Computed values

Q: What does DD-r2SCAN + one-dimensional multiphonon theory with HSE06 coupling give for an Al_Zn-V_In pair in indium gallium zinc oxide (P2/m, #10) (cation-ordered structure, In site coordinated by 6 O, average distance 2.19 Å, total magnetic moment 2 μB for q = 0 and 1 μB for q = -1) (remark: one charge is never the lowest (negative U); the same atoms are lower as another defect; the spin is unsure; from an extrapolated curve; other routes probably dominate; such values missed their lab check badly, and real capture can be far faster)?
A: The hole capture cross section by direct multiphonon emission at 300 K for the defect in charge state -1 is 2.2e-16 cm².

Q: What does HSE06 give for interstitial O in GaAlSb2 (P-4m2) (an ordered alloy)?
A: The shortest O–Al bond length, q = 0 is 1.69 Å and the shortest O–Al bond length, q = -2 is 1.81 Å.

Q: What does r2SCAN molecular dynamics give for the recoil ejection of O from the surface of fluorinated anatase TiO2(001), with 4.7 terminal F per nm² (kick along the outward normal to the O atom, which has 3 O-Ti bonds to the surface and lies 1.90 Å below the highest atom, 1.28 nm² cell at 0 K, one trajectory after a recoil of 13.44 eV)?
A: The peak restoring force on O is 6.55 eV/Å, the upward displacement of the O atom at maximum force is 1.43 Å, the angle between the flight direction and the surface normal as the O comes clear is 35 degrees, the tangential kinetic energy of the oxygen atom as it breaks free of the surface is 0.20 eV, the slab kinetic energy as the O atom clears the surface is 1.60 eV and the largest displacement of any substrate atom when the oxygen atom breaks free of the surface is 1.11 Å.

Task: estimate the optB88-vdW//rev-vdW-DF2 result for the reaction SiH3N(CH3)2* → N(CH3)2* + SiH3* on Ru/Si-terminated CsCl-type RuSi(110) precovered with 12.3 F per nm² (simulation cell of 0.97 nm² in the surface plane) (remark: the same calculation in rev-vdW-DF2 missed its lab check on clean surfaces' barriers; the surface itself rearranges; the layer rearranges into a lower form than its reference; an adsorbed state may be short-lived; it may split as it lands; the layer has a lower arrangement that the search missed; counts from the reactant's rearranged layer; the top may be too high, as its layer is in a higher form than the reactant's; may include a further rebuilding of the surface; only an estimate, as no saddle converged).
Answer: activation barrier relative to the adsorbed reactant 6.14 eV